Computed values

Task: estimate the r2SCAN ΔSCF on r2SCAN+rVV10 geometries result for a surface Ru atom (bonded to 2 H, O and 9 Ru; 1.1 Å below the adsorbate-free surface's top heavy atom) beside reacted SiH3(NMe2) (split into C2H7NSi (on Ru) and 2 × H (on Ru)) on Ru(0001)-(2×2) with 0.25 ML of O in hcp sites (adsorbed at a surface density of 0.99 × 10¹⁴ per cm²) (remark: its lab check passed, but had no case like this; other products may be lower).
Answer: binding energy of the Ru 3d5/2 photoemission line (zero at the Fermi level, calibrated using one measured line) 279.98 eV, Ru 3d5/2 chemical shift referenced to the substrate's own Ru 3d5/2 line -0.01 eV, initial-state component of the Ru 3d5/2 binding energy shift with respect to the substrate line 0.10 eV and final-state (screening) contribution to the Ru 3d5/2 binding energy shift from the substrate line -0.11 eV